DFT results

When ScAl2Si [Cmcm] is calculated with HSE06 hybrid DFT, the calculated band-gap energy is 0.00 eV.
When Mg$_{2}$CdNi$_{3}$Zn$_{2}$ [Immm] is calculated with DFT (PBEsol), the ΔH$_{f}$ is -0.13 eV atom⁻¹.
When Mo$_{3}$Cu [Cmmm] is calculated with AM05, the atomic volume is 14.5 A^3/atom.
We ran BEEF-vdW on CdI2-type SiS$_{2}$ (+1.5% equibiaxial strain in (0001)) and found that its calculated smallest direct gap is 2.070 eV.